DFT results

[B3LYP-D4/C-PCM] second transition state in the aqueous oxidation of the Si-Si bond of Si(OH)3-SiH3 (a cluster model of silicon) by H2O2 with F⁻, 3 further explicit waters, etchant at 1 mol/L, its parts already together, multistep oxidation; at this point: Si-O forms, Si-Si breaks, O-O breaks and H transfer: Si-Si distance (bond to the leaving group) = 2.472 Å, magnitude of the imaginary frequency = 443 cm-1
[B3LYP-D4/C-PCM with 12 explicit outer waters] [TeO2(OH)2]²⁻(aq), seesaw-shaped, spin multiplicity 1: mean bond length from Te to oxo = 1.901 Å, mean bond length from Te to hydroxide = 2.176 Å, mean number of hydrogen bonds donated to the outer waters = 2, mean number of hydrogen bonds accepted from the outer waters = 8.5
[RPBE//r2SCAN+rVV10] initially bare TiN(100) after substitution of 8.4 N per nm², each by 2 O, removal of one surface atom as Ti(g), 0.71 nm^2 surface supercell (remark: not checked against measurements; a rebuilt layer, which a real surface needn't reach; an upper bound): removal energy (at the easiest site found, with any ligands taken from the surface) = 7.30 eV
[hybrid DFT (HSE06)] AlSb (F-43m), interstitial Ni (remark: a lower state may be missing; this method missed its lab check): highest stable charge = 1 e
[RPBE//rev-vdW-DF2] cyclo[CCH2CH2CCHCH2CH2CH] adsorbed on Ir(211) (remark: the same calculation in rev-vdW-DF2 missed its lab check): formation energy (against CH4(g) and H2(g)) = 8.54 eV
[r2SCAN+rVV10//rev-vdW-DF2] an adlayer of C2H5 on Rh(111), 1.01 nm² cell (remark: the slab's lower magnetic state isn't used): mean formation energy per adsorbate (1.0 per nm², against CH4(g) and H2(g)) = 0.95 eV, mean formation energy per adsorbate (2.0 per nm², against CH4(g) and H2(g)) = 0.95 eV, mean formation energy per adsorbate (3.0 per nm², against CH4(g) and H2(g)) = 0.95 eV, mean formation energy per adsorbate (4.0 per nm², against CH4(g) and H2(g)) = 0.94 eV, mean formation energy per adsorbate (5.0 per nm², against CH4(g) and H2(g)) = 1.00 eV, mean formation energy per adsorbate (6.0 per nm², against CH4(g) and H2(g)) = 1.07 eV
[ωB97M-V/SMD//B3LYP-D4] aqueous oxidation of the Si-Si bond of SiH(SiH3)2-SiH3 (a cluster model of silicon) by H2O2 with H3O⁺, 3 additional explicit water molecules, 1 M preassociated etchant, single-step oxidation (remark: this method missed its lab check): gas-phase electronic part of the Gibbs energy barrier at 25 °C = 35.3 kJ/mol, continuum solvation part of the Gibbs energy barrier at 25 °C = 56.8 kJ/mol, zero-point part of the Gibbs energy barrier at 25 °C = -2.5 kJ/mol, thermal enthalpy part of the Gibbs energy barrier at 25 °C = 0.5 kJ/mol, entropic (-TΔS) part of the Gibbs energy barrier at 25 °C = 52.3 kJ/mol
[r2SCAN-D4/SMD//B3LYP-D4 with no outer waters] the aqueous conversion of [Cd(C4H4O6)(H2O)5] (capped trigonal prismatic, singlet, ligand bound by 1 alcohol OH and 1 carboxyl O, protonated at alcohol O and coordinated alcohol O) to [Cd(C4H4O6)(H2O)3] (octahedral, singlet, ligand bound by 1 alcohol OH and 2 carboxyl O, protonated at alcohol O and coordinated alcohol O), balanced by liquid water; ligand, in any protonation state: L-tartrate (remark: not checked against measurements): standard Gibbs energy change at 25 °C = -8.0 kJ/mol
[PBEsol on HSE06 geometries] diamond cubic Si (Fd-3m), B on Si's site next to N on Si's site, charge -1, spin 1/2, about C3v symmetry, nucleus: Si with 4 Si at 2.35 to 2.36 Å, 8.13 Å from the atom with the most spin, mean of 3 alike (remark: sensitive to the k-mesh; rough, as it's sensitive to the k-mesh; the isotropic part lacks core polarization): isotropic ²⁹Si hyperfine coupling a = -5.78 MHz, axial ²⁹Si hyperfine coupling b (A∥ = a + 2b) = -0.39 MHz
[DD-r2SCAN] hafnon (HfSiO4), H–H complex (H_i–H_i), ground-state configuration in each charge state (remark: not checked against measurements): relaxation volume (charge 0) = 3.3 Å³, slope of the formation energy with tensile biaxial strain in the (001) plane (charge 0) = -115 meV/%, slope of the formation energy with tensile strain under uniaxial stress along [100] (charge 0) = -54 meV/%
[dielectric-dependent range-separated hybrid r2SCAN] NH2-for-Se substitution in a suspended 2H-WSe2 monolayer: most stable charge with Fermi level in mid gap = 1 e, highest stable charge = 1 e, lowest stable charge = -1 e
[RPBE] Ag (Fm-3m), jump of one solute Pd atom into a neighboring Ag vacancy, 2.9 Å jump with fractional vector 0, 0.5, 0.5 (remark: not checked against measurements): energy barrier = 0.79 eV